DFT results

At the PBEsol ΔSCF on r2SCAN geometries level, the Ge_Si-Se_Si complex in Si (charge 0, atom: Se with 3 Si at 2.49 to 2.53 Å and 1 Ge at 2.68 Å, part of the defect) (remark: such values missed their lab check, which had only other elements; one k-point can split like atoms by about 0.3 eV; less sure, as charge may have moved towards the hole) shows a Se 3d BE shift referenced to the selenium-on-silicon defect with charge 0 of -0.08 eV. At the PBEsol ΔSCF on r2SCAN geometries level, the O_Se-O_Se complex in 2H-WSe2 (P6_3/mmc) (2H polytype, at the measured lattice, charge 0, atom: Se with 3 W at 2.52 to 2.55 Å and 1 O at 3.23 Å, 3.2 Å from the defect) (remark: such values missed their lab check, which had only other elements) shows a binding-energy shift of the Se 3d photoemission peak from its position in the defect-free material of 0.04 eV.